- Ga at the fcc Ag Σ5 (310)[001] symmetric tilt GB, solute swapped for an Ag atom 1.8 Å from the plane of the boundary, one per 1.07 nm² of boundary area: r2SCAN (remark: this method missed its lab check) solute segregation energy, referenced to a substitutional site in bulk Ag (negative values favour segregation) -0.05 eV